Computed values

[the study of adsorption in the RPA (on RPBE's orbitals and structures)] L12 Pt3Ti(111), sites: 2: energy of CO on one atom less that at its best other site, in the RPA = -0.03 eV